DFT results

We ran the study of a defect (r2SCAN, against HSE06's band edges, with one trapped carrier's self-interaction removed) on a substitutional Na impurity at the Mg site (NaMg) in magnesium orthogermanate (Mg2GeO4) [Pnma, orthorhombic] and found that its defect formation energy at mid-gap under the most favorable growth conditions is 0.86 eV. When LaPd2B2C [I4/mmm, tetragonal] is calculated with DFT-r2SCAN, the theoretical density is 7.93 g/cm^3, the E_hull (compound itself excluded from the hull) is 29 meV per atom, the cohesive energy E_c is 5.93 eV atom⁻¹ and the electronic density of states at the Fermi level N(E_F) is 0.32 per eV per atom. When CaMg2P2 [P-3m1, trigonal] is calculated with r2SCAN+U ΔSCF, scaled to measurement, the estimated E_abs (Ce³⁺, lowest 4f→5d) is 2.04 eV. When Zr4NiIr [I422] is calculated with DFT-r2SCAN, the shear modulus G is 25 GPa and the Young's modulus E is 71 GPa. When KNaSiF6 [Pnma] is calculated with r2SCAN+rVV10, the formation enthalpy is -3.41 eV atom⁻¹. We ran DFT-r2SCAN on the HfZr2O(010) surface [Pnna, orthorhombic] and found that its E_vac − E_F is 4.13 eV. When the LiPd3(110) surface [Pm-3m, cubic] is calculated with DFT-r2SCAN, the E_vac − E_F is 4.51 eV. We ran DFT-r2SCAN on Gd15Bi16ScO48 [R3, rhombohedral] (remark: the magnetic order is undecided) and found that its maximum local moment m_max is 6.85 μ_B, its net magnetization is 0.06 T and its energy advantage of parallel spin alignment over the best alternative arrangement is -3 meV per magnetic atom. We ran DFT-r2SCAN on Sr2Bi2Te5 [P-3m1, trigonal] and found that its formation enthalpy is -1.02 eV atom⁻¹. We ran DFT-r2SCAN on a neutral S vacancy in YAsS [Pnma] and found that its total magnetic moment difference (cell with one vacancy minus perfect cell) is 0.00 μ_B. When Y2AsO [Pmmn, orthorhombic] is calculated with r2SCAN+rVV10, the B_0 is 94 GPa. When Ti6SiC4 [Cmcm, orthorhombic] is calculated with DFT-r2SCAN, the total magnetic moment per atom is 0.00 μB/atom. When NiSi64 [R-3m, rhombohedral] is calculated with DFT-r2SCAN, the formation enthalpy is 0.01 eV atom⁻¹. We ran DFT-r2SCAN on W15CoRu48 [Fmm2, orthorhombic] and found that its formation enthalpy is -0.04 eV atom⁻¹. When CsSmZnTe3 [Cmcm, orthorhombic] is calculated with HSE06+D3, the theoretical density is 5.88 g/cm^3 and the E_hull (compound itself excluded from the hull) is -12 meV per atom. As measured, it has a density of 5.575 g/cm³ (orthorhombic, 153 K, calculated from X-ray cell). We ran DFT-HSE06 on Tb2Zr2O7 [Fd-3m] and found that its theoretical density is 7.04 g/cm^3 and its E_hull (compound itself excluded from the hull) is 37 meV per atom. When BiSc11W12O48 [P2/m] is calculated with r2SCAN+U, the shear modulus G is 98 GPa and the Young's modulus E is 254 GPa. When Gd2BiI2 [P-3m1, trigonal] is calculated with r2SCAN+rVV10, the formation enthalpy is -1.34 eV atom⁻¹. We ran HSE06, as a correction to r2SCAN+rVV10 on the (111) surface of Ba2W2N5 [C2/m] and found that its HSE06 ionization potential is 2.94 eV and its E_vac − E_C (HSE06) is 2.27 eV. When Lu2HgO4 [C2/m, monoclinic] is calculated with DFT-r2SCAN, the total magnetic moment per atom is 0.00 μB/atom. We ran RPBE on the (001) surface of MgNi2Ge2 [Cmcm] (slab: large) and found that its DFT-RPBE CH adsorption energy is 2.94 eV. We ran r2SCAN+rVV10 on the (111) surface of RbAlO2 [Fd-3m] (remark: from the mean of two faces 0.8 eV apart; about 0.7 eV less on a face of like energy; the crystal distorts in a learned potential) and found that its electron affinity (semilocal DFT) is 0.50 eV and its ionization energy (IE) calculated with a semilocal XC functional is 4.81 eV. When stannite-type CZTS is calculated with r2SCAN+rVV10, the splitting between the lowest and next conduction bands at the conduction band minimum is 1.71 eV, the minimum energy spacing between the highest and second-highest valence bands near the band edge is 0.00 eV, the effective hole mass m_h* along the direction of smallest mass is 0.67 m0, the effective hole mass m_h* along the direction of largest mass is 0.91 m0, the depth of the highest opposite-spin valence state below the valence band maximum is 0.00 eV and the splitting between the top two valence bands at the VBM is 0.00 eV. We ran r2SCAN+U on TmCu4Al7O16 [P2/m, monoclinic] (remark: 4f moments left out) and found that its total magnetic moment per atom is 0.00 μB/atom.